Compound & Space group & System & Theory & Mass-weighted displacement ΔQ between the charge states (-1/-2) [amu^½ Å] & Largest displacement of an atom between the charge states (-1/-2) [Å] \\
\hline
wurtzite AlN & P63mc & Si on Al's site next to a vacancy of Al, net spin 1 μB at charge -1 and 0 μB at charge -2, in a metastable form at charge -1 & DD-r2SCAN & 1.32 & 0.13 \\